Q: What does rSCAN give for Be2SeTe (I-42d, no. 122)?
A: The V/N is 19.8 A^3/atom.

Task: estimate the r2SCAN+D3(BJ)-ATM result for the Cu_i^0 defect in MgCdZn5O7 (R3m, no. 160) (42-atom cell, from the pure elements).
Answer: formation energy E_f 2.42 eV

Task: estimate the TASK result for the Pd_Si defect in orthorhombic BeSiN2 (1 in 16).
Answer: total spin magnetic moment of the cell 2 μB and largest atomic spin magnetic moment 0.787 μB

Q: What does r2SCAN give for YAgTeS (Cmm2, no. 35)?
A: The V/N is 25.4 A^3/atom.